Calculated properties

1. a-InGaZnO<sub>4</sub> at a low density of 5.53 g/cm³, O atom (bonded to 2 In and 1 Zn; 3.16 Å from the defect) at an O vacancy holding two H (charge 0; as two H on metals; the missing O was bonded to 3 In and 1 Ga; nearest metals Ga at 1.9 Å, In at 2.3 Å, In at 2.4 Å, In at 2.8 Å and In at 3.6 Å): r2SCAN (remark: not checked against measurements; a learned potential made the glass; includes a lasting rearrangement of the glass; with the core hole its sign may differ) O 1s binding energy shift in the initial-state approximation, relative to the O mean in the pristine film -0.17 eV, ΔE<sub>B</sub>(O 1s, initial state) with respect to the same site in the defect-free cell -0.17 eV